Computed values

- gas-phase ligand exchange Ru(acac)2(CO)2 + BH3 → RuH(acac)(CO)2 + BH2OC(CH3)(CHC(CH3)(O)), acac: acetylacetonate: transition-state theory with Eckart tunneling on ωB97M-V//ωB97X-D3(BJ) (ωB97X-V for some structures) (remark: not checked against measurements; overstated, as the saddle lies below the reactants) log10 of the rate constant in cm³ molecule⁻¹ s⁻¹ (100 °C, high-pressure limit) -11.8, log10 of the rate constant in cm³ molecule⁻¹ s⁻¹ (200 °C, high-pressure limit) -12.2, log10 of the rate constant in cm³ molecule⁻¹ s⁻¹ (300 °C, high-pressure limit) -12.4, log10 of the rate constant in cm³ molecule⁻¹ s⁻¹ (400 °C, high-pressure limit) -12.5